PET-OMat-S (machine-learned potential) run on Cs5AuAs2 (space group R-3m) finished: Voigt–Reuss–Hill shear modulus = 5.31 GPa, Young's modulus (Voigt–Reuss–Hill average) = 14.14 GPa, C11 = 23.11 GPa, C12 = 14.18 GPa, C13 = 4.85 GPa, C33 = 32.16 GPa
PET-OMAD-S (machine-learned potential) run on Ag4SiGeS6 (space group Cm, no. 8) finished: S-wave velocity of the polycrystalline material = 1.818 km/s, Debye characteristic temperature from elastic data = 221.2 K
MACE-MPA-0 (machine-learned potential) run on Sc4As3Te (space group Cmmm, no. 65), zirconium at the scandium position (Zr(Sc)) (next to 5 As and 1 Te), 1 in 16 finished: substitutional energy = 0.64 eV
mBEEF run on MgVI4 (space group R-3m), Ba substituting for Mg, 1 in 4 finished: computed largest E_g near the Fermi energy = 2.331 eV, computed HOMO-LUMO gap = 2.331 eV
DFT (LDA) run on Ta2GaC MAX phase (space group P6_3/mmc, no. 194), cobalt at the tantalum position (Co(Ta)), 1 in 16 finished: DOS near E_F (about ±0.4 eV) = 0.404 states/eV per atom
DFT-PBEsol run on Ta3NbTi2C6 (space group P3m1), neutral C vacancy (site 2 of 6), 48-atom cell finished: DOS near E_F (about ±0.4 eV) = 0.317 states/eV per atom
BEEF-vdW run on Hf2Cu2Ga (space group P4/mbm, no. 127), neutral copper self-interstitial (Cu(i)), 30-atom cell, from the pure elements (remark: doubtful: it includes the strain energy of another functional's geometry) finished: defect formation energy = 0.83 eV
MS-B86bl run on Zr5AlSn2 (space group C2/c, no. 15), neutral zirconium self-interstitial (Zr(i)), 32-atom cell finished: DOS near E_F (about ±0.4 eV) = 0.802 states/eV per atom